Computed values

r2SCAN gives ordered Sn0.25Ge0.5Si0.25 [I-42d, tetragonal] an elastic constant C11 of 117 GPa, an elastic constant C12 of 43.9 GPa, an elastic constant C13 of 45.0 GPa, an elastic constant C33 of 115 GPa, an elastic constant C44 of 60.0 GPa and an elastic constant C66 of 59.5 GPa.
r2SCAN gives ordered Cd0.5Zn0.5SiAs2 [I-4, tetragonal] an elastic constant C11 of 112 GPa, an elastic constant C12 of 50.6 GPa, an elastic constant C13 of 55.7 GPa, an elastic constant C33 of 104 GPa, an elastic constant C44 of 54.2 GPa and an elastic constant C66 of 50.8 GPa.
r2SCAN gives Pr4O4Se3 [Amm2] an elastic constant C11 of 160 GPa, an elastic constant C12 of 48.8 GPa, an elastic constant C13 of 48.8 GPa, an elastic constant C22 of 179 GPa, an elastic constant C23 of 60.3 GPa and an elastic constant C33 of 125 GPa.
r²SCAN+U and HSE06 predicts that As1 Cr1 Mn1 O6 [P42nm, tetragonal] has an elastic constant C11 of 315 GPa, an elastic constant C12 of 222 GPa, an elastic constant C13 of 153 GPa, an elastic constant C33 of 513 GPa, an elastic constant C44 of 151 GPa and an elastic constant C66 of 249 GPa.
r2SCAN gives ordered Hf0.5Zr0.5SiO4 [I-4m2, tetragonal] an elastic constant C11 of 434 GPa, an elastic constant C12 of 68.2 GPa, an elastic constant C13 of 155 GPa, an elastic constant C33 of 491 GPa, an elastic constant C44 of 113 GPa and an elastic constant C66 of 51.2 GPa.
r2SCAN gives Ga2 S2 Se2 Zn1 [C2, monoclinic] an elastic constant C11 of 103 GPa, an elastic constant C12 of 37.5 GPa, an elastic constant C13 of 11.4 GPa, an elastic constant C22 of 74.4 GPa, an elastic constant C23 of 36.5 GPa and an elastic constant C33 of 85.5 GPa.
r2SCAN predicts that Li4Ga3Si3O12Br sodalite has an elastic constant C11 of 88.0 GPa, an elastic constant C12 of 44.8 GPa and an elastic constant C44 of 40.1 GPa.
r²SCAN+rVV10 and r²SCAN predicts that ordered Mg0.5Cd0.5Te0.25Se0.75 [C2, monoclinic] has an elastic constant C44 of 21.9 GPa, an elastic constant C55 of 13.3 GPa, an elastic constant C66 of 22.0 GPa, an elastic constant C15 of -6.7 GPa, an elastic constant C25 of 0.0 GPa and an elastic constant C35 of 6.3 GPa.
r²SCAN+U and HSE06 predicts that FeInTeO6 [P42nm] has an elastic constant C11 of 247 GPa, an elastic constant C12 of 164 GPa, an elastic constant C13 of 137 GPa, an elastic constant C33 of 397 GPa, an elastic constant C44 of 83.6 GPa and an elastic constant C66 of 170 GPa.
r²SCAN+rVV10 and r²SCAN predicts that As1 In3 P2 [Cc, monoclinic] has an elastic constant C11 of 117 GPa, an elastic constant C12 of 46.1 GPa, an elastic constant C13 of 38.4 GPa, an elastic constant C22 of 117 GPa, an elastic constant C23 of 38.5 GPa and an elastic constant C33 of 125 GPa.
r²SCAN+rVV10 and r²SCAN gives ordered Ba2Ge0.5Si0.5S4 [Pmc21, orthorhombic] an elastic constant C44 of 14.0 GPa, an elastic constant C55 of 23.7 GPa and an elastic constant C66 of 8.4 GPa.
r2SCAN gives NaZn(CO3)(OH) [Pc, monoclinic] an elastic constant C11 of 96.9 GPa, an elastic constant C12 of 40.5 GPa, an elastic constant C13 of 32.1 GPa, an elastic constant C22 of 85.9 GPa, an elastic constant C23 of 45.1 GPa and an elastic constant C33 of 103 GPa.
r²SCAN and HSE06 gives Ge1 Mo1 O6 Sn1 [P42nm, tetragonal] an elastic constant C11 of 301 GPa, an elastic constant C12 of 199 GPa, an elastic constant C13 of 166 GPa, an elastic constant C33 of 473 GPa, an elastic constant C44 of 91.4 GPa and an elastic constant C66 of 220 GPa.
r²SCAN and HSE06 gives C1 Cu1 F1 K1 O3 [Pmc21, orthorhombic] an elastic constant C44 of 36.2 GPa, an elastic constant C55 of 18.8 GPa and an elastic constant C66 of 15.3 GPa.
r2SCAN predicts that B1 H1 O4 Zn2 [P21, monoclinic] has an elastic constant C46 of 24.9 GPa.
r2SCAN predicts that Cs3(NH3)4F3 [I-43d] has an elastic constant C11 of 35.8 GPa, an elastic constant C12 of 18.1 GPa and an elastic constant C44 of 9.2 GPa.
r2SCAN gives As1 Ru1 Sb1 [Pmn21, orthorhombic] an elastic constant C11 of 233 GPa, an elastic constant C12 of 93.1 GPa, an elastic constant C13 of 37.9 GPa, an elastic constant C22 of 278 GPa, an elastic constant C23 of 94.0 GPa and an elastic constant C33 of 335 GPa.
r2SCAN gives Ca1 N4 P2 [Cc, monoclinic] an elastic constant C11 of 160 GPa, an elastic constant C12 of 65.5 GPa, an elastic constant C13 of 127 GPa, an elastic constant C22 of 170 GPa, an elastic constant C23 of 93.2 GPa and an elastic constant C33 of 266 GPa.
r2SCAN gives Zn3BeO4 [Pmn21] an elastic constant C11 of 243 GPa, an elastic constant C12 of 130 GPa, an elastic constant C13 of 114 GPa, an elastic constant C22 of 249 GPa, an elastic constant C23 of 115 GPa and an elastic constant C33 of 284 GPa.
r2SCAN predicts that B6 Ba3 F2 O11 [P21, monoclinic] has an elastic constant C44 of 64.6 GPa, an elastic constant C55 of 56.1 GPa, an elastic constant C66 of 44.5 GPa, an elastic constant C15 of 22.5 GPa, an elastic constant C25 of 9.1 GPa and an elastic constant C35 of 5.7 GPa.
r²SCAN+rVV10 and r²SCAN gives As1 S2 [P21, monoclinic] an elastic constant C11 of 36.0 GPa, an elastic constant C12 of 2.8 GPa, an elastic constant C13 of 13.0 GPa, an elastic constant C22 of 43.4 GPa, an elastic constant C23 of 6.1 GPa and an elastic constant C33 of 36.1 GPa.
r²SCAN+rVV10 and r²SCAN predicts that the barium silver tin selenide BaAg2SnSe4 [I222, orthorhombic] has an elastic constant C11 of 87.0 GPa, an elastic constant C12 of 38.8 GPa, an elastic constant C13 of 27.6 GPa, an elastic constant C22 of 46.8 GPa, an elastic constant C23 of 23.0 GPa and an elastic constant C33 of 46.3 GPa.
r²SCAN+rVV10 and r²SCAN predicts that the silver copper indium telluride Ag3CuIn4Te8 [P-4, tetragonal] has an elastic constant C11 of 58.6 GPa, an elastic constant C12 of 40.0 GPa, an elastic constant C13 of 40.6 GPa, an elastic constant C33 of 59.3 GPa, an elastic constant C44 of 20.8 GPa and an elastic constant C66 of 21.4 GPa.
r²SCAN+rVV10 and r²SCAN predicts that ordered Sn0.25Ge0.75S [Pm, monoclinic] has an elastic constant C44 of 25.7 GPa, an elastic constant C55 of 22.1 GPa, an elastic constant C66 of 40.8 GPa, an elastic constant C15 of -0.9 GPa, an elastic constant C25 of 1.2 GPa and an elastic constant C35 of 1.0 GPa.
r²SCAN+U and HSE06 gives the yttrium tungsten oxide Y3WO7 [C2221, orthorhombic] an elastic constant C11 of 200 GPa, an elastic constant C12 of 81.7 GPa, an elastic constant C13 of 117 GPa, an elastic constant C22 of 312 GPa, an elastic constant C23 of 123 GPa and an elastic constant C33 of 320 GPa.
r2SCAN predicts that the bismuth magnesium hafnium oxide Bi2MgHfO6 [R3, rhombohedral] has an elastic constant C15 of -0.2 GPa.
r2SCAN predicts that the barium scandium fluoride BaSc2F8 [C2, monoclinic] has an elastic constant C46 of -14.1 GPa.
r²SCAN+U and HSE06 gives Sc2AlMoO6 [R3] an elastic constant C11 of 347 GPa, an elastic constant C12 of 172 GPa, an elastic constant C13 of 141 GPa, an elastic constant C33 of 269 GPa, an elastic constant C44 of 103 GPa and an elastic constant C14 of -2.6 GPa.
r2SCAN gives As1 O4 Zr1 [Cm, monoclinic] an elastic constant C46 of -11.1 GPa.
r²SCAN+U and HSE06 predicts that iron(III) metaphosphate [Cc, monoclinic] has an elastic constant C46 of 0.8 GPa.
r²SCAN+rVV10 and r²SCAN gives MgSb2F12 [C2] an elastic constant C11 of 60.1 GPa, an elastic constant C12 of 12.9 GPa, an elastic constant C13 of 13.4 GPa, an elastic constant C22 of 59.8 GPa, an elastic constant C23 of 11.3 GPa and an elastic constant C33 of 56.2 GPa.
r2SCAN predicts that Ba(ClO3)2 [Fdd2] has an elastic constant C11 of 48.7 GPa, an elastic constant C12 of 22.5 GPa, an elastic constant C13 of 24.7 GPa, an elastic constant C22 of 62.2 GPa, an elastic constant C23 of 26.2 GPa and an elastic constant C33 of 37.5 GPa.